Calculations on amorphous As50Te42Se8 with r2SCAN with HSE06's shift (remark: a learned potential made the glass; this method failed a lab check: Tauc gap, between like materials) yield a calculated E_Tauc of 0.781 eV.
Calculations on amorphous La69Si31 oxide with r2SCAN with HSE06's shift (remark: a learned potential made the glass) yield a calculated E_Tauc of 5.60 eV and a refractive index at 633 nm of 1.922.